DFT results

AlTi₃V₂ (space group Cmmm) | DFT-r2SCAN | mean distance from Ti to its 8 nearest neighbours 2.724 Å
Mo₁₀Ta₂TiW₃ (space group Pmmm) | DFT-r2SCAN | mean distance from Ti to its 8 nearest neighbours 2.732 Å
TiV4Mo (space group Cmmm) | DFT-r2SCAN | mean distance from Ti to its 8 nearest neighbours 2.715 Å
MoTi₃V₂ (space group Cmmm) | DFT-r2SCAN (remark: not the ground state; doubtful) | mean distance from Ti to its 8 nearest neighbours 2.722 Å